DFT results

Compound, Space group, Functional, Formation energy [eV atom⁻¹]
monoclinic Ni5 O16 V4 Zn1, "C2/m, no. 12", GGA-PBEsol, -1.7